First-principles data

- orthorhombic C12H12NaO12Tb (C222_1, #20): r²SCAN+rVV10 ΔEf -0.99 eV/atom
- tetragonal SnAu4Ag4 (I4/mmm, #139): r2SCAN meta-GGA number of 5p electrons per tin atom in filled states 3.1, DOS-weighted average of E − EF over occupied Sn 5p states -3.81 eV